DFT results

Calculations on the gas-phase insertion Pt(MeCp)(CH3)3 + SiCl2 → Pt(SiCl2CH3)(MeCp)(CH3)2 with ωB97X-D3(BJ) yield a singlet TS entropy relative to isolated reactants (T = 298 K, p = 1 bar) of -198.9 J/(mol K) and a vibrational zero-point component of Δ‡H on the singlet PES referenced to the separated reactants of 2.0 kJ mol⁻¹.